| formula | space group | method | interband contribution to ε$_{2}$ at 3 eV | interband contribution to ε$_{2}$ at 5 eV |
|---|---|---|---|---|
| SrZnGe$_{2}$ | Cmcm, no. 63 | r2SCAN | 14 | 7.7 |